AM05 run on rutile HfO2 (No. 136) finished: theoretical bandgap energy = 3.95 eV [observed: HfO2 (amorphous): band gap = 5.7 eV (electron energy loss spectroscopy)]
PBEsol run on Ce2O3 (P-3m1), (0001) surface, 11.9 Å film finished: degree of spin polarisation around EF = 97.64 %, largest on-site spin moment = 0.913 μB